{"compound": "amorphous InGaZnO4", "system": "H atom (neighbours Ga at 1.64 Å (which has 4 O), In at 2.07 Å (5 O); nearest O at 2.49 and 2.49 Å) at an O vacancy holding one H (charge 0; as H on metal; the missing O was bonded to 2 In, 1 Ga and 1 Zn; nearest metals Ga at 2.1 Å, In at 2.2 Å, Zn at 2.3 Å, In at 2.3 Å and Zn at 3.3 Å)", "method": "HSE06 on r2SCAN geometries", "remark": "not checked against measurements; a learned potential made the glass; the structure isn't a minimum in HSE06; it may ionize in a larger cell; this form is never the stable one in HSE06", "¹H isotropic hyperfine coupling constant [MHz]": 28.3, "principal hyperfine parameter A_ii of ¹H (smallest in magnitude) [MHz]": 21.7, "intermediate-magnitude principal value of the ¹H hyperfine tensor [MHz]": 22.6, "A_max(¹H) (hyperfine principal value of largest magnitude) [MHz]": 40.4}